[DFT-r2SCAN] Ba3Zn6Si4TeO20 (C2/m): electron m* (∥ b) = 0.44 m_0, electron effective mass at 2° from the normal to the ab plane = 0.46 m_0, electron effective mass in a direction tilted 2 degrees from the a axis = 0.48 m_0
[r²SCAN+U] Na2Ni2TeO6 (C2/m): electron m* (∥ b) = 0.46 m_0, electron effective mass in a direction tilted 2 degrees from the a axis = 0.47 m_0, electron effective mass at 2° from the normal to the ab plane = 0.57 m_0
[r²SCAN+rVV10] γ-cesium lead trichloride: effective mass of electrons along the crystallographic c axis = 0.38 m_0, effective electron mass in the a direction = 0.42 m_0, electron m* (∥ b) = 0.67 m_0
[r²SCAN+rVV10] Sn5Se4 (P21/c): electron m* (∥ b) = 0.25 m_0, electron effective mass at 8° from [101] = 0.30 m_0, electron effective mass at 20° from [10−1] = 1.2 m_0